First-principles data

According to HSE06, Sn_Ga-F complex near the a-Al2O3/a-InGaZnO4 interface (d_int = 0.6 Å (in a-InGaZnO4, from interface #1)) (remark: one site in one model; one charge is only metastable; the glass itself may hold the carrier; the passivant doesn't stay bonded at the defect; includes a wider rearrangement of the stack; its depth differs with its charge; this method missed its lab check) has an Et − Ev (+1/0), a-InGaZnO4 of -0.85 eV.